Simulation summary

DFT (r2SCAN) predicts that a Ga atom (neighbours O at 1.80, 1.83, 1.84 and 1.90 Å; nearest metal Zn at 2.77 Å; 3.07 Å from the defect) at an O vacancy (charge +1; the missing O was bonded to 1 Ga and 3 Zn; nearest metals Zn at 2.1 Å, Zn at 2.2 Å, Zn at 2.5 Å, Ga at 2.5 Å and Ga at 3.1 Å) in a-In–Ga–Zn–O with cation ratio In:Ga:Zn = 1:3:6 (remark: not checked against measurements; a learned potential made the glass; this method's Ga and In couplings were 30 to 70% too small in two measured radicals; the isotropic part lacks core polarization; this form is never the stable one in HSE06) has an isotropic component of the ⁶⁹Ga hyperfine coupling tensor of 35.8 MHz, a principal ⁶⁹Ga hyperfine coupling constant of smallest magnitude of 30.2 MHz, a ⁶⁹Ga hyperfine coupling A$_{yy}$ (intermediate-magnitude principal value) of 31.5 MHz and a ⁶⁹Ga HFC tensor principal value of greatest magnitude of 45.7 MHz. r²SCAN+rVV10 predicts that WCl$_5$ on unpassivated amorphous InGaZnO$_4$ (molecular adsorption, coverage 0.86 nm⁻²) (remark: partly dissociated, with a bond stretched by over 18%; one small patch, and a learned potential made the glass; a bond of the surface opens) has a Q$_{Bader}$(adsorbate), net of -0.20 e, a ΔE$_{vac}$ on adsorption of 0.23 eV and a size of the Hirshfeld-partitioned spin moment on the adsorbed species of 1.01 Bohr magnetons. transition-state theory on HSE06-D3(BJ)//r²SCAN+rVV10 gives the reaction O-H* + Hf(NMe2)4 → O-Hf(NMe2)3* + HNMe2 (Hf(NMe2)4 = tetrakis(dimethylamido)hafnium) at a full inhibitor layer of butyltrihydroxysilane (bound by Si(nBu)(OH)3 + H* → SiC4H11O2* + H2O; 2.8 per nm²), less one molecule per cell, on amorphous SiO$_2$ surface with an OH density of 4.1 nm⁻² (1.45 nm² supercell, gas pressure 10 Pa) (remark: not checked against measurements; one patch of a glass that a learned potential made; the slab has a lower form; with estimated vibrations) an Arrhenius-form activation energy for release of the gaseous product from the surface at 250 °C of 0.51 eV and a 250 °C desorption rate constant of the gaseous product, as log10(k/s⁻¹) of 11.9. HSE06 (partly with r²SCAN force constants) + T-matrix and Boltzmann transport predicts that a Sn-for-Hf substitution (SnHf) in monoclinic HfO$_2$ [P2$_1$/c, #14] (neutral, defect concentration 1 × 10²⁰ cm⁻³) (remark: the same calculation in r2SCAN missed its lab check; the host's anharmonic force constants fit less well than usual) has an average phonon-defect scattering rate at 1.5 THz of 1.8 ns⁻¹, an average phonon-defect scattering rate at 2 THz of 6.8 ns⁻¹, an average phonon-defect scattering rate at 3 THz of 16 ns⁻¹, an average phonon-defect scattering rate at 4 THz of 22 ns⁻¹, an average phonon-defect scattering rate at 6 THz of 25 ns⁻¹ and an average phonon-defect scattering rate at 8 THz of 36 ns⁻¹. r²SCAN with semicore states gives an In atom (bonded to 5 O at 2.13 to 2.54 Å) in a-In–Ga–Zn–O with cation ratio In:Ga:Zn = 5:1:6 (no defects, quench #2) (remark: such values missed their lab check, which had only other elements; a learned potential made the glass) a ¹¹⁵In quadrupolar coupling constant C_Q of -198 MHz. PBE0-D3(BJ)/SMD//B3LYP-D4 predicts that the cleavage of the Al-O bond in Al(OH)$_2$(H$_2$O)-OSi(OH)$_3$ (a model cluster for Al silicate) by aqueous H$_3$PO$_4$ (pathway with the entering group first bound to the metal, at 1 M etchant with 3 more explicit waters) (remark: this method missed its lab check; includes the metal's uptake of water; the metal may hold too few waters; forms with a further bridge, which can be much lower, were left out) has a complexation free energy at 25 °C (reactant complex minus separated reactants) of -26.2 kJ/mol, a ΔG$_{TS1}$ relative to the sum of the isolated reactants (Al–O bond making, T = 25 °C) of -0.9 kJ/mol, a ΔG for forming the first intermediate, with the bond unbroken and a new non-water ligand on the metal, from the separate reactants at 25 °C of -7.5 kJ/mol, a Gibbs free energy of TS2 (2 H transfers) relative to the separated reactants at 25 °C of -8.6 kJ/mol, a G$_{rel}$ of intermediate 2 after coordination of a new non-water ligand to the metal and before bond cleavage (25 °C, reference: separated reactants) of -45.3 kJ/mol and a free energy of the third transition state (2 hydrogen transfers) relative to the isolated reactants at 25 °C of -10.4 kJ/mol. detailed balance with unit sticking on r²SCAN+rVV10//rev-vdW-DF2 predicts that Ni(tmeda)Cl2 adsorbed on Ni-terminated δ-Ni2Si(100) (axes b < a < c) (tmeda: tetramethylethylenediamine) (remark: the same calculation in rev-vdW-DF2 missed its lab check on binding energies; may be bound too weakly, as this method favours another spin) has a log10 of the desorption rate constant in s⁻¹ at 200 °C of -6.1, a log10 of the desorption rate constant in s⁻¹ at 300 °C of -2.0 and a log10 of the desorption rate constant in s⁻¹ at 400 °C of 0.9. r²SCAN ΔSCF on r²SCAN+rVV10 geometries predicts that a Cl atom (bonded to Si, and to Ru of the surface; one of 2 alike) of intact adsorbed Si(nPr)Cl3 on bare Ru(0001) (coverage 0.99 per nm²) (remark: not checked against measurements; at best metastable, as a reacted form is lower) has a core-level Cl 2p3/2 binding-energy shift (relative to Cl bonded to Si in gaseous Si(nPr)Cl3, after adding the adsorbate-free surface's work function) of -0.69 eV, an initial-state part of the Cl 2p3/2 shift (relative to Cl bonded to Si in gaseous Si(nPr)Cl3, after adding the adsorbate-free surface's work function) of 1.83 eV and a final-state (screening) part of the Cl 2p3/2 shift (relative to Cl bonded to Si in gaseous Si(nPr)Cl3, after adding the adsorbate-free surface's work function) of -2.52 eV. r²SCAN on HSE06 geometries predicts that a substitutional Cl dopant (ClC) in cubic diamond (C) (charge -1, spin 1, about C2v symmetry, nucleus: C with 4 C at 1.53 to 1.59 Å, 3.7 Å from the atom with the most spin, mean of 2 alike) has an integrated spin magnetization in the atom's Voronoi volume of 0.013 electrons. harmonic transition-state theory on RPBE//rev-vdW-DF2 predicts that CH$_3$NH$_2$(a) → CH$_3$NH(a) + H(a) on the Si-terminated (110) face of Mo$_3$Si has a log10 k$_f$(200 °C) in s⁻¹ of 0.7, a log10 k$_f$(300 °C) in s⁻¹ of 2.9, a log10 k$_f$(400 °C) in s⁻¹ of 4.5, a lg(k$_{rev}$/s⁻¹) at 300 °C, site-normalised, unit coverages of 4.6 and a reactive sticking coefficient at 300 °C (log10) of -9.4. PBEsol on r²SCAN geometries predicts that an extra Zn atom in amorphous LaAlO3 (charge +2, Fermi level at mid-gap, mean over cells' lowest sites) (remark: not checked against measurements; a learned potential made the glass) has an insertion energy relative to bulk Zn of -0.08 eV and a solution energy referenced to the isolated Zn atom of -1.66 eV. hybrid DFT (HSE06) gives a Pt-for-Ga substitution (PtGa) in GaN (spin magnetic moments of 3 and 2 μB in charge states 0 and -1, respectively) (remark: such values missed their lab check) a PL FWHM (0 K, hole capture, initial charge -1) of 0.34 eV. transition-state theory on r²SCAN+rVV10 gives the reaction Si2H6(g) → Si2H5* + H* (dissociative adsorption) at the two atoms of one dimer (bare Si and bare Si) on clean Si(001)-2×1 with +1.5% in-plane biaxial strain (periodic surface cell, 2.44 nm²) (remark: this method missed its lab check on barriers) a log10 k (s⁻¹) for barrier crossing from the adsorbed state, 800 °C of 11.0 and a log10 k (s⁻¹) for barrier crossing from the adsorbed state, 1000 °C of 11.1. HSE06 on r²SCAN geometries predicts that an O atom (bonded to 2 In, 1 Ga and 1 Zn; 2.71 Å from the defect) at interstitial H (charge -1; as H on metal; nearest metals In at 2.0 Å, In at 2.0 Å, In at 2.3 Å, Zn at 3.0 Å and Zn at 3.0 Å) in a-In–Ga–Zn–O with cation ratio In:Ga:Zn = 4:2:3 (remark: such values missed their lab check; a learned potential made the glass; usually not the lowest form at this charge; includes a lasting rearrangement of the glass) has a NQCC C_Q for ¹⁷O of 3.89 MHz. ωB97M-V//ωB97X-D3(BJ) gives gaseous YCl (name: yttrium monochloride) (remark: not checked against measurements) a vertical ionisation energy (VIE) of 6.63 eV, an adiabatic ionisation potential (AIP) of 6.60 eV, a vertical electron affinity of 0.37 eV, an adiabatic electron affinity EA_ad of 0.51 eV and a VDE of the anion of 0.61 eV. PBE0-D3(BJ)/SMD//B3LYP-D4 with 12 explicit outer waters gives the aqueous equilibrium [Fe(C2H7NO)(H2O)5]³⁺ + C2H7NO ⇌ [Fe(C2H8NO)2(OH)2(H2O)2]³⁺ + H2O (ligand, in any protonation state: ethanolamine) (remark: the same calculation in ωB97M-V/SMD missed its lab check; the method's mean absolute error on like measurements is 2.2 log units) a log10 of the complex formation constant at 25 °C of 5.4. rev-vdW-DF2 predicts that CCHCH$_2$CCCH$_2$CHC* dissociation to CCHCH$_2$CCCHCHC* + H* at the (211) surface of rhodium (remark: this method missed its lab check) has a transition-state energy relative to the adsorbed reactant of 0.56 eV. CCSD(T)//ωB97X-D3(BJ) gives Cl atom loss from gaseous ZrFCl$_2$ to form ZrFCl (remark: not checked against measurements) a bond dissociation energy at 0 K of 5.36 eV. ωB97M-V//ωB97X-D3(BJ) predicts that gaseous Co(OH)2⁺ (cation of: dihydroxocobalt) has a GS spin multiplicity of 5. DFT (r2SCAN) gives a Zn atom (bonded to 5 O at 1.94 to 2.18 Å) in a-In–Ga–Zn–O with cation ratio In:Ga:Zn = 1:1:2 (no defects, quench #4) (remark: such values missed their lab check; a learned potential made the glass) a C_Q (e²qQ/h) of ⁶⁷Zn of -11.7 MHz and an EFG tensor asymmetry of 0.64. harmonic transition-state theory on rev-vdW-DF2 predicts that OSiO(ads) → SiO(ads) + O(ads) on Si-terminated C54-phase TiSi$_2$(111) (remark: this method missed its lab check on barriers; the surface itself rearranges; a lower minimum than the products' lies just after the saddle) has a lg(k$_{rev}$/s⁻¹) at 300 °C, site-normalised, unit coverages of 9.4. RPBE//rev-vdW-DF2 predicts that the dissociation of adsorbed HF into adsorbed F and H on Si-terminated Mo$_5$Si$_3$(110) has a transition-state energy relative to the adsorbed reactant of 0.56 eV and an energy of the activated complex relative to the reactant in the gas phase of 0.50 eV. optB88-vdW//rev-vdW-DF2 gives the reaction cyclo[CH(SiH)CHCHCHCH]* → (Cp)* + SiH* on Ni/Si-terminated NiSi(111) (remark: the same calculation in rev-vdW-DF2 missed its lab check) a transition-state energy relative to the adsorbed reactant of 0.43 eV. RPBE + harmonic transition-state theory on rescaled rev-vdW-DF2 geometries and vibrations predicts that near-surface outward diffusion of atomic N in the Si-terminated IrSi(011) slab (axes b < a < c, 1.3 N atoms/nm², from its most stable site up to 2.15 Å deep to that on the surface) (remark: not checked against measurements; a whole plane shifted sideways, so it may depend on the slab's size) has a log10 k (k in s⁻¹) at 200 °C of 5.6, a log10 k (k in s⁻¹) at 300 °C of 6.9 and a log10 k (k in s⁻¹) at 400 °C of 7.9.